Crystal, System, Functional, Remark, Result
"diamond(100)(2×1) + 1.0 O/nm², adsorbed on the bare symmetric-dimer surface", 1.01 nm² cell, HSE06//r²SCAN+rVV10, r2SCAN+rVV10 missed its lab check on level shifts; r2SCAN+rVV10's magnetism here may be an artefact, ΔE_vac vs. the unmodified surface (referenced to the potential deep in the slab) 0.13 eV
gaseous PtBr(CO), name: bromo(carbonyl)platinum, ωB97X-D3(BJ), -, net Hirshfeld charge on the Pt atom 0.31 e; net Hirshfeld charge on the Br atom -0.32 e; Hirshfeld fragment charge of CO 0.01 e; Hirshfeld ρs(Pt) 0.93; Hirshfeld ρs(Br) 0.03; Hirshfeld spin population on the carbonyl ligand 0.04
reaction Mo(C6H6)(CO)3(g) + 3/4 CH3CH2OH(g) → Mo(s) + 5/4 C6H6(g) + 3/4 CH3CHO(g) + 3/2 CO2(g), -, ωB97M-V with measured sublimation enthalpies, this method missed its lab check, ΔH(298 K) of reaction -1.69 eV
atomic Cl adsorbed on bare amorphous HfO2, coverage 0.84 per nm², r²SCAN+rVV10, "one small patch, and a learned potential made the glass", "net atoms-in-molecules (Bader) charge on the adsorbate -0.46 e; shift in the local vacuum level above the surface upon adsorption 0.13 eV; adsorbate magnetic moment, Hirshfeld spin analysis, magnitude 0.33 Bohr magnetons"
(N2)_i in a-Ga2O3, "at a site beside a void where it rests at charge 0 as an N2 molecule, with N bonded to no metal, and N bonded to no metal, Fermi level at the conduction band minimum, against N2 gas", DD-PBE0, a learned potential made the glass; not checked against measurements; without dispersion; one site in one model, formation energy in charge state 0 0.67 eV
ZrO2 (Pca2₁), "(001) film at +1% biaxial strain, uniform polarization reversal through the tetragonal structure", LDA, the same calculation in r2SCAN+rVV10 missed its lab check; real films switch at far lower fields, "theoretical intrinsic coercivity from the steepest slope of the polarization-reversal path, forward 10.9 MV/cm; Ec (intrinsic, max. path slope, backward) 11.0 MV/cm"
hexagonal GaN, "Mn substitutional on Ga, net spin 3 μB at charge +1 and 4 μB at charge 0", HSE06, such values missed their lab check, free-to-bound emission linewidth at 0 K (electron capture in charge state +1) 0.49 eV
CH4 on CH-precovered Ir(111) (7.8 CH/nm²), 1.03 nm² cell, rev-vdW-DF2, -, C-H bond length of the adsorbed species 1.10 Å
Ir substituting for Al at the Σ3 (111)[1-10] symmetric tilt grain boundary in IrAl with the CsCl structure, one antisite atom per 0.62 nm², PBEsol, not checked against measurements; the antisite atom relaxes over 1 Å off that site, energy of the solute at its most stable segregation site minus that on a substitutional site in bulk IrAl -1.41 eV
wurtzite AlN with Lu on 33.3% of the cation sites, "(0001) film at 0% biaxial strain, one quasi-random Al32Lu16N48 cell, single domain", LDA, the same calculation in r2SCAN+rVV10 missed its lab check, "effective d33 of a film clamped by its substrate, along the film normal 10.81 pm/V"
clean TiN(100) surface, "reaction [CH3O]* + Hf(NMe2)4 → NMe2* + [CH3O]Hf(NMe2)3 (Hf(NMe2)4 = tetrakis(dimethylamido)hafnium) at a full inhibitor layer of trimethoxy(propyl)silane (bound by Si(nPr)(OMe)3 → SiC5H13O2* + CH3O*; 1.7 per nm²), 1.78 nm² cell, gas at 10 Pa", transition-state theory on rev-vdW-DF2//r²SCAN+rVV10, not checked against measurements; an unconfirmed saddle; with estimated vibrations, log10 of the reactive uptake coefficient at 250 °C -17.9
Cu2O(100) with 5.6×10¹⁴ cm⁻² bridging OH (copper native oxide model), "reaction C6H6N* + H2O → aniline + OH* at a full inhibitor layer of aniline (bound by aniline + OH* → C6H6N* + H2O; 4.2 per nm²), 1.43 nm² cell, gas at 10 Pa", transition-state theory on r²SCAN+rVV10, this method missed its lab check on layers' densities and losses; a higher saddle may lie on the way; an unconfirmed saddle; the top comes before the co-reactant splits; with estimated vibrations, "log10 of the net turnover frequency in s⁻¹ at 150 °C, neglecting competing reactions -8.5; log10 of the net turnover frequency in s⁻¹ at 250 °C, neglecting competing reactions -6.5; log10 of the net turnover frequency in s⁻¹ at 350 °C, neglecting competing reactions -5.2; log10 of the net turnover frequency in s⁻¹ at 450 °C, neglecting competing reactions -4.2"